Computed values

Calculations on rhombohedral Ga1 Hf2 O1 in R3m with PBEsol yield a cell volume per atom of 15 Å^3/atom.
Calculations on orthorhombic Al1 As5 Ga1 In3 in Imm2 with r²SCAN yield a cell volume per atom of 26 Å^3/atom.
Calculations on tetragonal Ag1 La1 Mg1 Si2 in I-4m2 with PBEsol yield a cell volume per atom of 20 Å^3/atom.
With LDA, we obtain for B2 RhAl in Pm-3m (+2% biaxial strain in the (111) plane) a cell volume per atom of 13 Å^3/atom.